Simulation summary

Task: estimate the r²SCAN result for monoclinic Ag$_2$SeF$_6$ [C2/m].
Answer: hole effective mass along the b axis 1.1 mₑ, valence-band hole effective mass at an angle of 10° to a 2.6 mₑ and hole mass 10° off the ab-plane normal 3.1 mₑ